DFT results

| Formula | Case | Theory | Remark | Result |
|---|---|---|---|---|
| hydrogen-free a-SiOC containing 9 at.% carbon (Si₄₂C₁₀O₆₄ cell) | one Ne atom, diffusion bottleneck of a single cell, in an Si14C1O13 ring, centered 2.97 Å from the closest atom of the guest-free glass, closest contact d(Ne–O) = 2.97 Å | r²SCAN on r²SCAN+rVV10 geometries | not checked against measurements; the glass is a bond-switching model; the top is approximate, as no saddle converged | activation energy for permeation, from the gas phase to the top of the easiest path through the glass -0.02 eV; activation energy for diffusion, from the most stable site to the top of the easiest path through the glass 0.03 eV |
| porous methylated silica glass (SiCOH) containing two CH3 groups per three Si (modeled by Si₂₇C₁₈O₄₅H₅₄) | one H2 molecule, diffusion bottleneck in a single cell, its center 2.78 Å from the closest atom of the guest-free glass, closest contact d(H···H) = 2.83 Å | r²SCAN+rVV10 | not checked against measurements; the glass is a bond-switching model; a lower path may be missing | activation energy for permeation, from the gas phase to the top of the easiest path through the glass -0.04 eV; activation energy for diffusion, from the most stable site to the top of the easiest path through the glass 0.06 eV; zero-point energy correction to the permeation barrier 0.03 eV |
| SiO₂ in non-crystalline form | one CO molecule, one cell, at the bottleneck, ring composition Si8O8, d(center–nearest atom, pristine glass) = 2.08 Å, contact d_min(O···O) = 2.57 Å | r²SCAN on r²SCAN+rVV10 geometries | not checked against measurements; a learned potential made the glass | activation energy for permeation, from the gas phase to the top of the easiest path through the glass 1.08 eV; activation energy for diffusion, from the most stable site to the top of the easiest path through the glass 1.22 eV |
| Si₄O₅N₂ in non-crystalline form | one Cl2 molecule, diffusion bottleneck of a single cell, in an Si8N4O4 ring, centered 1.91 Å from the closest atom of the guest-free glass, closest contact d(Cl–O) = 2.50 Å | r²SCAN+rVV10 | not checked against measurements; a learned potential made the glass; for the intact gas, which may also react with the glass | activation energy for permeation, from the gas phase to the top of the easiest path through the glass 4.33 eV; activation energy for diffusion, from the most stable site to the top of the easiest path through the glass 4.50 eV; zero-point energy correction to the permeation barrier 0.06 eV |